## CaMg14TiO16 (Pmmm)
r2SCAN+U results
DOS effective mass m_d* of the conduction band: 0.37 m_e
N_C (300 K): 5.5e+18 cm⁻³
separation between the lowest conduction band and the next one of the same spin: 0.55 eV
hole DOS mass m_dh: 21 m_e
N_v at 300 K: 2.4e+21 cm⁻³
energy separation to the next valence band of the same spin: 0.10 eV

## Ag3RuBr6Cl2 (C2/m)
r2SCAN+rVV10 results
electric field gradient (EFG) V_zz at ruthenium nuclei: -9.03 ×10²¹ V/m²
η_Q(Ru): 0.36
Ru quadrupolar coupling constant C_Q (absolute value): 100 MHz
Ru NQR frequency ν_NQR (highest line): 29.4 MHz
electric field gradient (EFG) V_zz at chlorine nuclei: -13.8 ×10²¹ V/m²
η_Q(Cl): 0.60

## NiPtAl (I4mm)
r2SCAN results
Ni-3d N(E_F) per eV per Ni atom: 0.62
Pt-5d N(E_F) per eV per Pt atom: 0.25
Al-3p N(E_F) per eV per Al atom: 0.21

## YbPdIn2 (Cmcm)
r2SCAN results
average partial charge on ytterbium by Bader partitioning: 1.37 e
average partial charge on palladium by Bader partitioning: -1.15 e
average partial charge on indium by Bader partitioning: -0.11 e

## CdSnVF6 (P-31c)
r2SCAN+U shifted to the HSE06 gap results
calculated absorption onset energy minus bandgap: 0.39 eV
energy at which direct absorption first reaches 10 per micrometre: 5.04 eV
linear absorption coefficient (direct transitions, 589 nm): 0.00 per μm
limiting efficiency of a 0.5-micrometre-thick solar cell based on the direct absorption spectrum: 9.3 %

## InGeO3 (P-31m)
r2SCAN results
Pugh's ductility index (B/G): 2.42
speed of sound (longitudinal): 5.78 km/s
sound velocity v_T (shear mode): 2.98 km/s
mean sound speed: 3.34 km/s
Θ_D: 407 K
κ_ph,min: 1.1 W/m-K

## Na4ScSbO6 (C2)
r2SCAN results
Sb quadrupolar coupling constant C_Q (absolute value): 19.6 MHz
Sb NQR frequency ν_NQR (highest line): 5.61 MHz

## Ba2AuIn (P4/mmm)
r2SCAN results
enthalpy of formation: -0.63 eV/atom

## ScCoIn2 (Cmcm)
r2SCAN results
Drude plasma energy ħΩ_p: 2.54 eV
RMS Fermi velocity: 3.67 ×10⁵ m/s
bulk resistivity × electron mean free path: 30.9 ×10⁻¹⁶ Ω m²
plasma frequency along the direction where it is lowest: 0.95 eV
ω_p,max: 3.15 eV
ρ_0λ along the best axis: 20.6 ×10⁻¹⁶ Ω m²

## K3ReCl7 (Cm)
r2SCAN+rVV10 results
magnetic moment: 0.00 μB per atom

## Ba6RhP2Br3 (C2/m)
r2SCAN+rVV10 results
average volume per atom: 35.8 Å³/atom

## Y4RhAl (F-43m)
r2SCAN results
shortest Y–Rh distance: 2.80 Å
Al–Al nearest-neighbor distance: 2.96 Å
shortest Y–Al distance: 3.31 Å

## Cu11Zn (P2/m)
r2SCAN results
reflectance at 450 nm: 57 %
reflectance at 550 nm: 68 %
reflectance at 633 nm: 76 %
reflectance at 650 nm: 79 %

## chiolite (Na5Al3F14)
r2SCAN results
average partial charge on sodium by Bader partitioning: 0.91 e
average partial charge on aluminum by Bader partitioning: 2.64 e
average partial charge on fluorine by Bader partitioning: -0.89 e

## LaCuTe2 (P2_1/c)
r2SCAN+rVV10 results
average volume per atom: 28.8 Å³/atom

## HgMn4Br8 (R-3m)
r2SCAN+U+rVV10 results
electron effective mass: 1.70 m_e